compound; space group; method; remark; result; measured
WMnB; P-62m; DFT-PBE; -; "max. atomic moment 0.82 μB; volume magnetization μ_0M 0.00 T; abs((N_↑ − N_↓)/(N_↑ + N_↓)) at E_F 0.0 %; magnetic energy difference ΔE = E_other − E_FM (lowest-energy other order) -13 meV per magnetic atom"; -
tetragonal Ce2ScSi2; P4/mbm; DFT-PBE; -; "max. atomic moment 0.51 μB; volume magnetization μ_0M 0.14 T; abs((N_↑ − N_↓)/(N_↑ + N_↓)) at E_F 59 %; magnetic energy difference ΔE = E_other − E_FM (lowest-energy other order) 6 meV per magnetic atom"; -
monoclinic KFeN2; C2/c; DFT (r2SCAN); -; "max. atomic moment 1.18 μB; volume magnetization μ_0M 0.00 T; magnetic energy difference ΔE = E_other − E_FM (lowest-energy other order) -83 meV per magnetic atom"; -
monoclinic NaAgCrF6; C2/c; r2SCAN+U; -; "max. atomic moment 2.14 μB; volume magnetization μ_0M 0.20 T; abs((N_↑ − N_↓)/(N_↑ + N_↓)) at E_F 100 %; magnetic energy difference ΔE = E_other − E_FM (lowest-energy other order) 21.6 meV per magnetic atom"; -
AgF4; Cmce; DFT-PBE; -; "max. atomic moment 0.07 μB; volume magnetization μ_0M 0.03 T; abs((N_↑ − N_↓)/(N_↑ + N_↓)) at E_F 66 %; magnetic energy difference ΔE = E_other − E_FM (lowest-energy other order) 2.7 meV per magnetic atom"; -
Ca2EuPt3P3; P-62m; r2SCAN+rVV10; the magnetic order is undecided; "max. atomic moment 6.66 μB; volume magnetization μ_0M 0.43 T; abs((N_↑ − N_↓)/(N_↑ + N_↓)) at E_F 35 %; magnetic energy difference ΔE = E_other − E_FM (lowest-energy other order) 2 meV per magnetic atom"; -
rhombohedral YNiO3; R-3; r2SCAN+U; -; "max. atomic moment 1.47 μB; volume magnetization μ_0M 0.22 T; magnetic energy difference ΔE = E_other − E_FM (lowest-energy other order) 30 meV per magnetic atom"; YNiO3 (monoclinic perovskite, P21/c): ordered moment = 1.4 μB (for Ni, Ni2+ site of charge-disproportionated structure)
cubic Cs2MnSnCl6; Fm-3m; r2SCAN+U; -; "max. atomic moment 4.48 μB; volume magnetization μ_0M 0.00 T; magnetic energy difference ΔE = E_other − E_FM (lowest-energy other order) -5 meV per magnetic atom"; -